DFT results

FePt<sub>6</sub>Ta (P4/mmm) (elements: metals) was studied in r2SCAN, where its minimum anti-site pair energy equals -0.35 eV.
Within r2SCAN, RuTe<sub>2</sub>Th<sub>3</sub> (C2/m) is found to have a minimum anti-site pair energy of 0.91 eV.
Within r2SCAN+rVV10, CuGaHg<sub>2</sub>Se<sub>4</sub> (I-42m) is found to have a minimum anti-site pair energy of 0.06 eV.
Ta3GeC2 (P63/mmc) was studied in r2SCAN, where its minimum anti-site pair energy equals 3.92 eV.
Within r2SCAN, AgAuSe (C2/m) is found to have a minimum anti-site pair energy of 0.43 eV.
TmZn<sub>2</sub> (Imma) was studied in r2SCAN (remark: another defect is cheaper), where its minimum anti-site pair energy equals 3.00 eV.
Within r2SCAN, Cu<sub>4</sub>Dy<sub>3</sub>Sn<sub>4</sub> (Immm) is found to have a minimum anti-site pair energy of 1.32 eV.
Within r2SCAN, Cu<sub>2</sub>HgIn<sub>2</sub>S<sub>5</sub> (C222<sub>1</sub>) (elements: metals) is found to have a minimum anti-site pair energy of 0.21 eV.
Al<sub>8</sub>Cu<sub>4</sub>Lu (I4/mmm) was studied in r2SCAN, where its minimum anti-site pair energy equals 0.48 eV.
Co<sub>8</sub>LaSi<sub>5</sub> (I4/mcm) was studied in r2SCAN, where its minimum anti-site pair energy equals -0.10 eV.
Within r2SCAN, CsErMgTe<sub>3</sub> (Cmcm) (elements: metals) is found to have a minimum anti-site pair energy of 1.32 eV.
Within r2SCAN, YCoNi (Imma) is found to have a minimum anti-site pair energy of -0.04 eV.
Fe<sub>5</sub>Sn<sub>7</sub> (I4mm) was studied in r2SCAN, where its minimum anti-site pair energy equals 1.55 eV.
Al<sub>3</sub>Mn (I4/mmm) was studied in r2SCAN, where its minimum anti-site pair energy equals 0.55 eV.
columbite-type nickel(II) niobate was studied in r2SCAN+U, where its minimum anti-site pair energy equals 1.57 eV.
Within r2SCAN, Co<sub>4</sub>Ga<sub>3</sub>Ge (Im-3m) (elements: metals) is found to have a minimum anti-site pair energy of -0.05 eV.
Within r2SCAN, HgPo<sub>3</sub>Pt<sub>2</sub> (P-3m1) is found to have a minimum anti-site pair energy of 0.99 eV.
FeGe<sub>4</sub>Mn<sub>3</sub>ScY (Pmm2) (elements: metals) was studied in r2SCAN, where its minimum anti-site pair energy equals -0.22 eV.
Within r2SCAN, Sc5Pd2Bi (I4/mcm) is found to have a minimum anti-site pair energy of 0.90 eV.
Within r2SCAN, Ag<sub>3</sub>Hg<sub>2</sub>In<sub>3</sub>Te<sub>8</sub> (P-4) is found to have a minimum anti-site pair energy of 0.14 eV.
Ag2MgSiTe4 (I-4) (elements: metals) was studied in r2SCAN+rVV10, where its minimum anti-site pair energy equals 0.21 eV.
FeSe<sub>4</sub>V<sub>2</sub> (C2/m) was studied in r2SCAN, where its minimum anti-site pair energy equals -0.02 eV.
AgS<sub>2</sub>Y<sub>4</sub> (Cmcm) was studied in r2SCAN (remark: another defect is cheaper), where its minimum anti-site pair energy equals 3.58 eV.
Bi<sub>2</sub>Th (Pnma) was studied in r2SCAN, where its minimum anti-site pair energy equals 2.88 eV.